[PET-OMat-S (machine-learned potential)] V2NiGaN [P4/mmm] (remark: without LO-TO splitting): highest optical phonon frequency at Γ = 671 cm^-1
[MACE-MPA-0+D3(BJ) (machine-learned potential)] Sb4S3Te3 [C2/m], +1% biaxial strain in the (001) plane: cell volume per atom = 29.0 Å3/atom